Computed values

MS0 gives a neutral Ga vacancy (site 3 of 5) in Ga7AlSb8 (space group Pmm2) (32-atom cell, from the pure elements) (remark: doubtful: it includes the strain energy of another functional's geometry) a formation energy of 2.37 eV. DFT (PBEsol) predicts that Fe6CoPt (space group I4/mmm) has a lattice constant a of 5.756 Å and a lattice constant c of 5.725 Å. PET-OMAD-S (machine-learned potential) predicts that Zr4CSb2As (space group P-3m1) has a lowest optical phonon at the zone centre (negative if imaginary) of 86.35 cm⁻¹. r2SCAN meta-GGA predicts that AgAlO2 (space group I-42d) has a lattice constant a of 4.981 Å and a lattice constant c of 8.158 Å. HSE06 hybrid DFT gives K2ThAu2Te4 (space group C2/m) a calculated band gap of 1.40 eV. r2SCAN meta-GGA predicts that a neutral As_Ga center (site 5 of 5) in Ga5AlN5As (space group Cm) (36-atom supercell) has a mean outward shift of the defect site's first shell of neighbours of 0.197 Å and a largest shift of a host atom of 0.857 Å. PET-OMAD-S (machine-learned potential) gives Hf6Sn2Ge (space group P-62m) a shear modulus (Hill average) of 53.86 GPa, a Young's modulus (Hill average) of 140.1 GPa, an elastic constant C11 of 191.7 GPa, an elastic constant C12 of 79.54 GPa, an elastic constant C13 of 96.06 GPa and an elastic constant C33 of 134.5 GPa. r2SCAN meta-GGA predicts that a neutral Pt-on-Cu antisite (site 2 of 3) in PtCu6 (space group R-3m) (28-atom cell, Cu-rich) has a formation energy of 0.39 eV.